Formula & Space group & System & Functional & Remark & Electron band mass [mₑ] \\
\hline
YAl2N3 & Cmc2_1, #36 & +2% axial strain in the [010] direction & LDA & - & 0.57 \\
ScNbO4 & Cmmm, #65 & - & mBJ & - & 0.96 \\
Rb12IClBr10 & C2/m, #12 & at p = 1.5 GPa & r2SCAN & - & 0.32 \\
Tl2CsScF6 & I4/m & at 2 GPa & r2SCAN & - & 0.52 \\
Hf3ZrO8 & Pmm2 & +1.5% biaxial strain in the (010) plane & r2SCAN+rVV10 & doubtful: the result may have an error that comes from the set-up or the analysis & 1.09 \\
Ba2ZrTiO6 & Amm2, #38 & (001) biaxial strain, ε = +3% & WC & - & 1.41 \\
Sc5In2N7 & C2/m, #12 & (001) biaxial strain, ε = -2.25% & PBEsol & - & 0.37 \\
Li2ZnSnSe4 & I-4 & -1% biaxial strain in the (001) plane & PBEsol & - & 0.23 \\
Pb2ZrSnO6 & Pmm2, #25 & -0.75% axial strain in the [100] direction & r2SCAN & - & 0.36 \\
WMoS4 & P-6m2, #187 & +3% (0001) biaxial strain, out-of-plane dimension fixed & PBE+D3(BJ) & - & 0.61 \\
ScInAlN3 & P3m1, #156 & +5.4% [1-100]/[0001] shear strain & PBE & - & 0.48 \\
SnSiGe2O8 & P-1 & -0.5% biaxial strain in the (001) plane & BLYP & - & 0.22 \\
HInO2 & Pmn2_1, #31 & -3.6% (001) biaxial strain, out-of-plane dimension fixed & PBE & - & 0.25 \\
InGaAl2O6 & R3, #146 & - & PW91 & - & 0.29 \\
Pb2Zn2S3Se & P3m1 & - & PBEsol & - & 0.63 \\
CdP2 & Pna21 & - & PBE & - & 0.53 \\